α-AgSbS2 in C2/c by r2SCAN → closest Ag–S contact distance 2.39 Å, closest Sb–S contact distance 2.45 Å
LaNiO$_3$ in R$\bar{3}$c, #167 by r2SCAN → closest Ni–O contact distance 1.94 Å, closest La–O contact distance 2.44 Å
La5ScZn4 in P4/mmm by r2SCAN → closest La–Zn contact distance 3.19 Å, closest La–Sc contact distance 3.50 Å
BaIr$_2$P$_2$ in I4/mmm, #139 by r2SCAN → closest Ir–P contact distance 2.36 Å, closest Ba–P contact distance 3.39 Å